{"formula": "Zn on Al's site near the interface of amorphous Al2O3 on amorphous In3GaZn2O8", "case": "0.3 Å into the amorphous Al2O3 from interface 1, at a site bonded to 4 O", "xc": "HSE06", "remark": "one site in one model; the glass itself may hold the carrier; involves a charge at which the stack's own anions bond to each other; this method missed its lab check; includes rebonding", "mass-weighted displacement ΔQ between the charge states (+1/0) [amu^½ Å]": 6.0}